r2SCAN+U+rVV10 gives MnMg2F6 [No. 162] a four-phonon scattering fraction for heat-carrying modes at 300 K from the Boltzmann transport equation with r2SCAN+U of 6.8 % and a Λ50 (r2SCAN+U phonon BTE, 300 K) of 23.2 nm.
r2SCAN+U predicts that LiNbO3-type TiZnO3 [No. 161] has a four-phonon scattering fraction for heat-carrying modes at 300 K from the Boltzmann transport equation with r2SCAN+U of 10.9 %.
r2SCAN+U predicts that ScV2O6 [P21] (temperature: 300, grain: 20) has a four-phonon scattering fraction for heat-carrying modes at 300 K from the Boltzmann transport equation with r2SCAN+U of 6.2 % and a Λ50 (r2SCAN+U phonon BTE, 300 K) of 12.7 nm.
r2SCAN+U gives Ga2CoO4 [No. 227] (temperature: 300) a four-phonon scattering fraction for heat-carrying modes at 300 K from the Boltzmann transport equation with r2SCAN+U of 3.5 % and a Λ50 (r2SCAN+U phonon BTE, 300 K) of 182.7 nm.
r2SCAN+U+rVV10 predicts that MoYO3 [No. 62] has a four-phonon scattering fraction for heat-carrying modes at 300 K from the Boltzmann transport equation with r2SCAN+U of 26.0 % and a Λ50 (r2SCAN+U phonon BTE, 300 K) of 2.8 nm.
r2SCAN+U predicts that VLiSiO4 [No. 62] (temperature: 300) has a four-phonon scattering fraction for heat-carrying modes at 300 K from the Boltzmann transport equation with r2SCAN+U of 8.1 % and a Λ50 (r2SCAN+U phonon BTE, 300 K) of 32.6 nm.
r2SCAN+U gives VMn2O5 [No. 62] (temperature: 300) a four-phonon scattering fraction for heat-carrying modes at 300 K from the Boltzmann transport equation with r2SCAN+U of 14.2 % and a Λ50 (r2SCAN+U phonon BTE, 300 K) of 14.5 nm.
r2SCAN+U gives Cu2Mg3(AsO4)4 [P1] a four-phonon scattering fraction for heat-carrying modes at 300 K from the Boltzmann transport equation with r2SCAN+U of 14.8 %.
r2SCAN+U predicts that Fe8MnZn3O16 [No. 160] (temperature: 300) has a four-phonon scattering fraction for heat-carrying modes at 300 K from the Boltzmann transport equation with r2SCAN+U of 4.7 % and a Λ50 (r2SCAN+U phonon BTE, 300 K) of 143.1 nm.
r2SCAN+U predicts that Ag2CuFeO4 [P2/m] (temperature: 300, grain: 1) has a four-phonon scattering fraction for heat-carrying modes at 300 K from the Boltzmann transport equation with r2SCAN+U of 18.0 % and a Λ50 (r2SCAN+U phonon BTE, 300 K) of 47.7 nm.
r2SCAN+U gives TiNiTeO6 [No. 102] (temperature: 300) a four-phonon scattering fraction for heat-carrying modes at 300 K from the Boltzmann transport equation with r2SCAN+U of 2.8 % and a Λ50 (r2SCAN+U phonon BTE, 300 K) of 83.3 nm.
r2SCAN+U predicts that CuGd3O6 [No. 2] (temperature: 300) has a four-phonon scattering fraction for heat-carrying modes at 300 K from the Boltzmann transport equation with r2SCAN+U of 13.2 % and a Λ50 (r2SCAN+U phonon BTE, 300 K) of 19.4 nm.
r2SCAN+U+rVV10 predicts that CrScCl6 [No. 163] has a four-phonon scattering fraction for heat-carrying modes at 300 K from the Boltzmann transport equation with r2SCAN+U of 12.0 % and a Λ50 (r2SCAN+U phonon BTE, 300 K) of 23.7 nm.
r2SCAN+U gives Cu2Cd3As4O16 [No. 1] a four-phonon scattering fraction for heat-carrying modes at 300 K from the Boltzmann transport equation with r2SCAN+U of 19.1 %.
r2SCAN+U+rVV10 gives Mn3Ni2O8 [No. 12] a four-phonon scattering fraction for heat-carrying modes at 300 K from the Boltzmann transport equation with r2SCAN+U of 3.0 % and a Λ50 (r2SCAN+U phonon BTE, 300 K) of 120.6 nm.
r2SCAN+U gives NiAsO3 [No. 162] (temperature: 300) a four-phonon scattering fraction for heat-carrying modes at 300 K from the Boltzmann transport equation with r2SCAN+U of 3.1 % and a Λ50 (r2SCAN+U phonon BTE, 300 K) of 88.5 nm.